Calculated properties

* Ga2Te2S (Cc): r²SCAN+rVV10 phonon contribution to the Helmholtz free energy (T = 50 K) 28 meV per atom, phonon contribution to the Helmholtz free energy (T = 100 K) 22 meV per atom, phonon contribution to the Helmholtz free energy (T = 200 K) -1 meV per atom, phonon contribution to the Helmholtz free energy (T = 298 K) -36 meV per atom, phonon contribution to the Helmholtz free energy (T = 600 K) -185 meV per atom, phonon contribution to the Helmholtz free energy (T = 1000 K) -441 meV per atom
* Ga4As3P (P-43m): r2SCAN meta-GGA phonon contribution to the Helmholtz free energy (T = 50 K) 36 meV per atom, phonon contribution to the Helmholtz free energy (T = 100 K) 33 meV per atom, phonon contribution to the Helmholtz free energy (T = 200 K) 17 meV per atom, phonon contribution to the Helmholtz free energy (T = 298 K) -10 meV per atom, phonon contribution to the Helmholtz free energy (T = 600 K) -134 meV per atom, phonon contribution to the Helmholtz free energy (T = 1000 K) -357 meV per atom
* InCrO4 (Cmcm, #63): r²SCAN+U phonon contribution to the Helmholtz free energy (T = 50 K) 71 meV per atom, phonon contribution to the Helmholtz free energy (T = 100 K) 69 meV per atom, phonon contribution to the Helmholtz free energy (T = 200 K) 60 meV per atom, phonon contribution to the Helmholtz free energy (T = 298 K) 43 meV per atom, phonon contribution to the Helmholtz free energy (T = 600 K) -44 meV per atom, phonon contribution to the Helmholtz free energy (T = 1000 K) -213 meV per atom
* NbVO4 (C2/m): r²SCAN+U phonon contribution to the Helmholtz free energy (T = 50 K) 71 meV per atom, phonon contribution to the Helmholtz free energy (T = 100 K) 71 meV per atom, phonon contribution to the Helmholtz free energy (T = 200 K) 63 meV per atom, phonon contribution to the Helmholtz free energy (T = 298 K) 49 meV per atom, phonon contribution to the Helmholtz free energy (T = 600 K) -29 meV per atom, phonon contribution to the Helmholtz free energy (T = 1000 K) -188 meV per atom
* LaCu2Si2 (I4/mmm, #139): r2SCAN meta-GGA phonon contribution to the Helmholtz free energy (T = 50 K) 36 meV per atom, phonon contribution to the Helmholtz free energy (T = 100 K) 33 meV per atom, phonon contribution to the Helmholtz free energy (T = 200 K) 16 meV per atom, phonon contribution to the Helmholtz free energy (T = 298 K) -11 meV per atom, phonon contribution to the Helmholtz free energy (T = 600 K) -135 meV per atom, phonon contribution to the Helmholtz free energy (T = 1000 K) -359 meV per atom
* NaGeTaO5 (C2/c, #15): r2SCAN meta-GGA phonon contribution to the Helmholtz free energy (T = 50 K) 68 meV per atom, phonon contribution to the Helmholtz free energy (T = 100 K) 66 meV per atom, phonon contribution to the Helmholtz free energy (T = 200 K) 56 meV per atom, phonon contribution to the Helmholtz free energy (T = 298 K) 38 meV per atom, phonon contribution to the Helmholtz free energy (T = 600 K) -53 meV per atom, phonon contribution to the Helmholtz free energy (T = 1000 K) -228 meV per atom
* A7 P (R-3m): r²SCAN+rVV10 phonon contribution to the Helmholtz free energy (T = 50 K) 49 meV per atom, phonon contribution to the Helmholtz free energy (T = 100 K) 48 meV per atom, phonon contribution to the Helmholtz free energy (T = 200 K) 38 meV per atom, phonon contribution to the Helmholtz free energy (T = 298 K) 19 meV per atom, phonon contribution to the Helmholtz free energy (T = 600 K) -78 meV per atom, phonon contribution to the Helmholtz free energy (T = 1000 K) -265 meV per atom
* SrMgCr(PO4)2 (P-1, #2): r²SCAN+U phonon contribution to the Helmholtz free energy (T = 50 K) 86 meV per atom, phonon contribution to the Helmholtz free energy (T = 100 K) 85 meV per atom, phonon contribution to the Helmholtz free energy (T = 200 K) 77 meV per atom, phonon contribution to the Helmholtz free energy (T = 298 K) 62 meV per atom, phonon contribution to the Helmholtz free energy (T = 600 K) -14 meV per atom, phonon contribution to the Helmholtz free energy (T = 1000 K) -168 meV per atom
* Ag2CdSiSe2S2 (Fmm2, #42): r2SCAN meta-GGA phonon contribution to the Helmholtz free energy (T = 50 K) 31 meV per atom, phonon contribution to the Helmholtz free energy (T = 100 K) 24 meV per atom, phonon contribution to the Helmholtz free energy (T = 200 K) 0.0 meV per atom, phonon contribution to the Helmholtz free energy (T = 298 K) -35 meV per atom, phonon contribution to the Helmholtz free energy (T = 600 K) -184 meV per atom, phonon contribution to the Helmholtz free energy (T = 1000 K) -441 meV per atom
* Tl(IO3)3 (thallic iodate) (R-3, #148): r²SCAN+rVV10 phonon contribution to the Helmholtz free energy (T = 50 K) 61 meV per atom, phonon contribution to the Helmholtz free energy (T = 100 K) 58 meV per atom, phonon contribution to the Helmholtz free energy (T = 200 K) 43 meV per atom, phonon contribution to the Helmholtz free energy (T = 298 K) 21 meV per atom, phonon contribution to the Helmholtz free energy (T = 600 K) -84 meV per atom, phonon contribution to the Helmholtz free energy (T = 1000 K) -278 meV per atom
* Nb21S8 (I4/m, #87): r2SCAN meta-GGA phonon contribution to the Helmholtz free energy (T = 50 K) 39 meV per atom, phonon contribution to the Helmholtz free energy (T = 100 K) 37 meV per atom, phonon contribution to the Helmholtz free energy (T = 200 K) 22 meV per atom, phonon contribution to the Helmholtz free energy (T = 298 K) -2 meV per atom, phonon contribution to the Helmholtz free energy (T = 600 K) -119 meV per atom, phonon contribution to the Helmholtz free energy (T = 1000 K) -332 meV per atom
* YNiSi (Pnma, #62): r2SCAN meta-GGA phonon contribution to the Helmholtz free energy (T = 50 K) 35 meV per atom, phonon contribution to the Helmholtz free energy (T = 100 K) 32 meV per atom, phonon contribution to the Helmholtz free energy (T = 200 K) 16 meV per atom, phonon contribution to the Helmholtz free energy (T = 298 K) -10 meV per atom, phonon contribution to the Helmholtz free energy (T = 600 K) -134 meV per atom, phonon contribution to the Helmholtz free energy (T = 1000 K) -356 meV per atom
* Ag2FeAlO4 (P-3m1, #164): r²SCAN+U phonon contribution to the Helmholtz free energy (T = 50 K) 64 meV per atom, phonon contribution to the Helmholtz free energy (T = 100 K) 62 meV per atom, phonon contribution to the Helmholtz free energy (T = 200 K) 52 meV per atom, phonon contribution to the Helmholtz free energy (T = 298 K) 35 meV per atom, phonon contribution to the Helmholtz free energy (T = 600 K) -55 meV per atom, phonon contribution to the Helmholtz free energy (T = 1000 K) -229 meV per atom
* MgHgSe2 (Cm): r²SCAN+rVV10 phonon contribution to the Helmholtz free energy (T = 50 K) 25 meV per atom, phonon contribution to the Helmholtz free energy (T = 100 K) 17 meV per atom, phonon contribution to the Helmholtz free energy (T = 200 K) -10 meV per atom, phonon contribution to the Helmholtz free energy (T = 298 K) -49 meV per atom, phonon contribution to the Helmholtz free energy (T = 600 K) -210 meV per atom, phonon contribution to the Helmholtz free energy (T = 1000 K) -483 meV per atom
* K2PtBr4 (potassium tetrabromoplatinate) (P4/mmm, #123): r²SCAN+rVV10 phonon contribution to the Helmholtz free energy (T = 50 K) 19 meV per atom, phonon contribution to the Helmholtz free energy (T = 100 K) 11 meV per atom, phonon contribution to the Helmholtz free energy (T = 200 K) -18 meV per atom, phonon contribution to the Helmholtz free energy (T = 298 K) -59 meV per atom, phonon contribution to the Helmholtz free energy (T = 600 K) -229 meV per atom, phonon contribution to the Helmholtz free energy (T = 1000 K) -515 meV per atom
* Ba3ErRu2O9 (P63/mmc, #194): r2SCAN meta-GGA phonon contribution to the Helmholtz free energy (T = 50 K) 55 meV per atom, phonon contribution to the Helmholtz free energy (T = 100 K) 52 meV per atom, phonon contribution to the Helmholtz free energy (T = 200 K) 39 meV per atom, phonon contribution to the Helmholtz free energy (T = 298 K) 17 meV per atom, phonon contribution to the Helmholtz free energy (T = 600 K) -87 meV per atom, phonon contribution to the Helmholtz free energy (T = 1000 K) -282 meV per atom
* Li10Zn4O9 (P42/nmc, #137): r2SCAN meta-GGA phonon contribution to the Helmholtz free energy (T = 50 K) 73 meV per atom, phonon contribution to the Helmholtz free energy (T = 100 K) 72 meV per atom, phonon contribution to the Helmholtz free energy (T = 200 K) 66 meV per atom, phonon contribution to the Helmholtz free energy (T = 298 K) 53 meV per atom, phonon contribution to the Helmholtz free energy (T = 600 K) -21 meV per atom, phonon contribution to the Helmholtz free energy (T = 1000 K) -174 meV per atom
* MgFeP2O7 (P-1, #2): r²SCAN+U phonon contribution to the Helmholtz free energy (T = 50 K) 93 meV per atom, phonon contribution to the Helmholtz free energy (T = 100 K) 92 meV per atom, phonon contribution to the Helmholtz free energy (T = 200 K) 85 meV per atom, phonon contribution to the Helmholtz free energy (T = 298 K) 72 meV per atom, phonon contribution to the Helmholtz free energy (T = 600 K) 1 meV per atom, phonon contribution to the Helmholtz free energy (T = 1000 K) -145 meV per atom
* LiLuW2O8 (P2/c, #13): r2SCAN meta-GGA phonon contribution to the Helmholtz free energy (T = 50 K) 71 meV per atom, phonon contribution to the Helmholtz free energy (T = 100 K) 69 meV per atom, phonon contribution to the Helmholtz free energy (T = 200 K) 60 meV per atom, phonon contribution to the Helmholtz free energy (T = 298 K) 43 meV per atom, phonon contribution to the Helmholtz free energy (T = 600 K) -44 meV per atom, phonon contribution to the Helmholtz free energy (T = 1000 K) -214 meV per atom
* chalcopyrite copper gallium disulfide (I-42d, #122): r2SCAN meta-GGA phonon contribution to the Helmholtz free energy (T = 50 K) 40 meV per atom, phonon contribution to the Helmholtz free energy (T = 100 K) 37 meV per atom, phonon contribution to the Helmholtz free energy (T = 200 K) 21 meV per atom, phonon contribution to the Helmholtz free energy (T = 298 K) -5 meV per atom, phonon contribution to the Helmholtz free energy (T = 600 K) -124 meV per atom, phonon contribution to the Helmholtz free energy (T = 1000 K) -342 meV per atom
* RbBe2(BO3)F2 (rubidium beryllium fluoroborate) (R32, #155): r2SCAN meta-GGA phonon contribution to the Helmholtz free energy (T = 50 K) 97 meV per atom, phonon contribution to the Helmholtz free energy (T = 100 K) 95 meV per atom, phonon contribution to the Helmholtz free energy (T = 200 K) 85 meV per atom, phonon contribution to the Helmholtz free energy (T = 298 K) 70 meV per atom, phonon contribution to the Helmholtz free energy (T = 600 K) -7 meV per atom, phonon contribution to the Helmholtz free energy (T = 1000 K) -159 meV per atom
* Ba2VO4 (P21/c, #14): r²SCAN+U phonon contribution to the Helmholtz free energy (T = 50 K) 51 meV per atom, phonon contribution to the Helmholtz free energy (T = 100 K) 47 meV per atom, phonon contribution to the Helmholtz free energy (T = 200 K) 32 meV per atom, phonon contribution to the Helmholtz free energy (T = 298 K) 7 meV per atom, phonon contribution to the Helmholtz free energy (T = 600 K) -108 meV per atom, phonon contribution to the Helmholtz free energy (T = 1000 K) -317 meV per atom
* TbPd2Ge2 (I4/mmm, #139): r2SCAN meta-GGA phonon contribution to the Helmholtz free energy (T = 50 K) 24 meV per atom, phonon contribution to the Helmholtz free energy (T = 100 K) 18 meV per atom, phonon contribution to the Helmholtz free energy (T = 200 K) -6 meV per atom, phonon contribution to the Helmholtz free energy (T = 298 K) -42 meV per atom, phonon contribution to the Helmholtz free energy (T = 600 K) -195 meV per atom, phonon contribution to the Helmholtz free energy (T = 1000 K) -458 meV per atom
* ZnNi2O4 (I41/a, #88): r²SCAN+U phonon contribution to the Helmholtz free energy (T = 50 K) 71 meV per atom, phonon contribution to the Helmholtz free energy (T = 100 K) 70 meV per atom, phonon contribution to the Helmholtz free energy (T = 200 K) 64 meV per atom, phonon contribution to the Helmholtz free energy (T = 298 K) 50 meV per atom, phonon contribution to the Helmholtz free energy (T = 600 K) -26 meV per atom, phonon contribution to the Helmholtz free energy (T = 1000 K) -182 meV per atom